[r2SCAN] Ti2NbCN2 in Imm2, (010) surface, 4.3 Å film (remark: doubtful): density of states within about 0.2 eV of the Fermi level = 0.436 states/eV per atom